First-principles data

| Formula | Symmetry | Case | Functional | Result |
|---|---|---|---|---|
| B2 IrAl | Pm-3m | substitutional Au impurity at the Ir site (Au$_{\mathrm{Ir}}$), on 1 of 16 sublattice sites | SCAN | average DOS within approximately ±0.4 eV of the Fermi level 0.328 states/eV per atom |
| intermetallic PtPdZn$_4$ | - | thin (100)-oriented layer, slab thickness of about 8 Å, indexed in the ordered cell, Zn atoms nearest the surface replaced with Cd | LDA (VWN) | average DOS within approximately ±0.2 eV of the Fermi level 0.348 states/eV per atom |